Simulation summary

| Compound | System | Method | Remark | Result |
|---|---|---|---|---|
| amorphous HfO₂ with 6.7 OH per 100 Å² of surface | reaction C3H9Si* + H2O → C3H10OSi + H* at a full inhibitor layer of hexamethyldisilazane (bound by SiMe3(NHSiMe3) + H* → SiC3H9* + SiC3H11N; 2.5 per nm²), in-plane cell area 1.19 nm², pressure of the gas 10 Pa | transition-state theory on ωB97M-V//r2SCAN+rVV10 | r2SCAN+rVV10 missed its lab check on layers' densities and losses; one patch of a glass that a learned potential made; with estimated vibrations | log10(k/s⁻¹) from the adsorbed state at 250 °C -8.1 |
| amorphous SiO₂ with 4.1 OH per 100 Å² of surface | reaction O-[C6H15Si]* + Ru(EtCp)2 → O-Ru(EtCp)* + [C6H15Si]EtCp (Ru(EtCp)2 = bis(ethylcyclopentadienyl)ruthenium) at a full inhibitor layer of butyl(dimethylamino)dimethylsilane (bound by SiMe2(nBu)(NMe2) + H* → SiC6H15* + C2H7N; 2.1 per nm²), in-plane cell area 1.45 nm², pressure of the gas 10 Pa | transition-state theory on optB88-vdW//r2SCAN+rVV10 | not checked against measurements; from a constrained structure, not a true saddle; one patch of a glass that a learned potential made; the slab has a lower form; with estimated vibrations | log10(k/s⁻¹) from the adsorbed state at 250 °C -29.6 |
| Ru (0001), bare | reaction [C4H7O]* + Hf(OtBu)4 → OtBu* + [C4H7O]Hf(OtBu)3* (Hf(OtBu)4 = tetrakis(tert-butoxo)hafnium) at a full inhibitor layer of butanal (bound by butanal → C4H7O* + ½ H2; 3.8 per nm²), in-plane cell area 1.57 nm², pressure of the gas 10 Pa | transition-state theory on optB88-vdW//r2SCAN+rVV10 | not checked against measurements; from a constrained structure, not a true saddle; with estimated vibrations | log10(k/s⁻¹) from the adsorbed state at 250 °C -21.3 |
| bare W(110) | reaction ethanedithiol → S* + C2H4* + S* + H* + H* (in which further bonds part too; ethanedithiol = 1,2-ethanedithiol), 1.13 nm² cell, gas at 10 Pa | transition-state theory on rev-vdW-DF2//r2SCAN+rVV10 | this method missed its lab check on sticking probabilities; other bonds change too; the saddle covers only part of the step; the saddle may be that of another motion; with estimated vibrations | log10(k/s⁻¹) from the adsorbed state at 250 °C 11.0 |
| TiN(111) with a full monolayer of O at the next-layer N lattice sites and 1/3 ML H bonded to O | reaction O-[C5H13O2Si]* + MoO2Cl2 → O-MoO2Cl* + [C5H13O2Si]Cl at a full inhibitor layer of trimethoxy(propyl)silane (bound by Si(nPr)(OMe)3 + H* → SiC5H13O2* + CH4O; 1.8 per nm²), in-plane cell area 1.62 nm², pressure of the gas 10 Pa | transition-state theory on optB88-vdW//r2SCAN+rVV10 | not checked against measurements; a surface atom is drawn up, over an unknown barrier; from a constrained structure, not a true saddle; other bonds change too; the adsorbed precursor is ionized, so this holds only at about one per cell; with estimated vibrations | log10(k/s⁻¹) from the adsorbed state at 400 °C 4.0 |
| amorphous Al₂O₃ with 7.2 OH per 100 Å² of surface | reaction O-H* + Ru(tmm)(CO)3 → O-Ru(CO)3(tmm·H)* (Ru(tmm)(CO)3 = tricarbonyl(trimethylenemethane)ruthenium), in-plane cell area 1.11 nm², pressure of the gas 10 Pa | transition-state theory on HSE06-D3(BJ)//r2SCAN+rVV10 | r2SCAN+rVV10 missed its lab check on sticking probabilities; a lower path may exist; one patch of a glass that a learned potential made; the slab has a lower form; with estimated vibrations | log10(k/s⁻¹) from the adsorbed state at 250 °C 2.2 |
| amorphous WO₃ with 4.1 OH/nm² (model of the native oxide on W) | reaction O-H* + RuO4 → O-RuO3(OH)*, in-plane cell area 1.46 nm², pressure of the gas 10 Pa | transition-state theory on HSE06-D3(BJ)//r2SCAN+rVV10 | r2SCAN+rVV10 missed its lab check on sticking probabilities; a lower path may exist; one patch of a glass that a learned potential made; with estimated vibrations | log10(k/s⁻¹) from the adsorbed state at 250 °C 0.7 |
| amorphous Si3N4 with 4.3 NH2 and 4.3 NH per nm² | reaction [C2H3O2]* + Ti(NMe2)4 → NMe2* + [C2H3O2]Ti(NMe2)3 (Ti(NMe2)4 = tetrakis(dimethylamido)titanium) at a full inhibitor layer of acetic acid (bound by AcOH + NH2* → C2H3O2* + NH3; 4.3 per nm²), 1.16 nm² cell, gas at 10 Pa | transition-state theory on HSE06-D3(BJ)//r2SCAN+rVV10 | not checked against measurements; its edge-sharing tetrahedra may be unusually reactive; one patch of a glass that a learned potential made; the slab has a lower form; with estimated vibrations | log10(k/s⁻¹) from the adsorbed state at 250 °C -19.0 |
| Si(100)-(2×1), with one Cl on each dimer atom | reaction PH3 → PH2* + H* (opening one of the surface's Si-Si bonds), 1.18 nm² cell, gas at 10 Pa | transition-state theory on optB88-vdW//r2SCAN+rVV10 | r2SCAN+rVV10 missed its lab check on sticking probabilities; with estimated vibrations | log10(k/s⁻¹) from the adsorbed state at 250 °C -6.9 |
| Mo (110), bare | reaction [C2H5O]* + Ru(tmm)(CO)3 → [C2H5O]Ru(tmm)(CO)2* + CO (Ru(tmm)(CO)3 = tricarbonyl(trimethylenemethane)ruthenium) at a full inhibitor layer of ethanol (bound by EtOH → C2H5O* + ½ H2; 5.9 per nm²), in-plane cell area 1.54 nm², pressure of the gas 10 Pa | transition-state theory on optB88-vdW//r2SCAN+rVV10 | not checked against measurements; from a constrained structure, not a true saddle; with estimated vibrations | log10(k/s⁻¹) from the adsorbed state at 250 °C -20.1 |